formula; symmetry; method; result
ordered AgAlTe1.5Se0.5; C2, monoclinic; r2SCAN+rVV10 and r2SCAN; "elastic constant (C44) 22.2 GPa; elastic constant (C55) 14.5 GPa; elastic constant (C66) 23.9 GPa; elastic constant (C15) -7.6 GPa; elastic constant (C25) 1.4 GPa; elastic constant (C35) 4.6 GPa"
TeF4; P212121, orthorhombic; r2SCAN+rVV10 and r2SCAN; "elastic constant (C11) 29.9 GPa; elastic constant (C12) 21.4 GPa; elastic constant (C13) 3.8 GPa; elastic constant (C22) 39.8 GPa; elastic constant (C23) 14.6 GPa; elastic constant (C33) 41.9 GPa"